[r²SCAN+D3(BJ)] zinc-blende BeS (F-43m): cell volume per atom = 14.2 Å^3/atom
[MS2] cubic Cs-K-Bi compound CsK2Bi (#225): cell volume per atom = 42.6 Å^3/atom
[DFT (PBE)] β-LiAl (Fd-3m): cell volume per atom = 16.1 Å^3/atom
[DFT (PBEsol)] AlB2 (P6/mmm): cell volume per atom = 8.5 Å^3/atom